Simulation summary

[rev-vdW-DF2] Si2H6 adsorbed on Mo(110) precovered with 10.7 O per nm², 1.12 nm² cell (remark: the layer rearranges into a higher form than its reference, and a lower one may exist; an adsorbate has partly split; an adsorbed state may be short-lived; it may split as it lands; the layer has a lower arrangement that the search missed): shortest bond from adsorbate Si to surface Mo = 2.57 Å, shortest bond from adsorbate H to surface Mo = 1.88 Å, longest Si-H bond length within the adsorbate = 1.66 Å, Si-Si bond length within the adsorbate = 2.79 Å